[SevenNet-l3i5 (machine-learned potential)] rhombohedral ordered K0.5Li0.5TaO3 in R3, #146: frequency of the highest optical mode at Γ in the computed cell = 920.6 cm⁻¹
[DFT (PBEsol)] Sr2SeSO6 in Pm, 1 + 1 superlattice: frequency of the highest optical mode at Γ in the computed cell = 930.9 cm⁻¹
[SevenNet-0 (machine-learned potential)] hexagonal SiMoN2 in P6_3/mmc, #194: frequency of the highest optical mode at Γ in the computed cell = 778.2 cm⁻¹
[DFT (PBEsol)] Cd2PCl in P3m1: frequency of the highest optical mode at Γ in the computed cell = 294.1 cm⁻¹
[MACE-MPA-0+D3(BJ) (machine-learned potential)] trigonal ordered Hf0.5Ti0.5SiC2 in P3m1, #156, 1 + 1 superlattice: frequency of the highest optical mode at Γ in the computed cell = 705.4 cm⁻¹
[PET-MAD-S 1.6 (machine-learned potential)] trigonal LaBiTe2F2 in P3m1, #156, 1 + 1 superlattice: frequency of the highest optical mode at Γ in the computed cell = 218.7 cm⁻¹
[PET-OMAD-S (machine-learned potential)] CsRbCu2S4 in Amm2, 1 + 1 superlattice: frequency of the highest optical mode at Γ in the computed cell = 392.4 cm⁻¹
[PET-MAD-S 1.6+D3(BJ) (machine-learned potential)] orthorhombic ScInGaN3 in Imm2, #44: frequency of the highest optical mode at Γ in the computed cell = 604.0 cm⁻¹
[DFT (LDA)] monoclinic ordered NaSbS1.5Te0.5 in Cm, #8 (remark: doubtful): frequency of the highest optical mode at Γ in the computed cell = 239.3 cm⁻¹
[DFT (PBEsol)] tetragonal TiSnO4 in I-4m2, #119, 1 + 1 superlattice: frequency of the highest optical mode at Γ in the computed cell = 760.9 cm⁻¹